Simulation summary

According to r²SCANh, Zn23GeMo8N32 (P1, No. 1) (no spin) has an E_form of -0.32 eV/atom. At the HSEsol level, Cd2Fe(BF4)2F6 (P-1) shows a theoretical bandgap energy of 2.15 eV.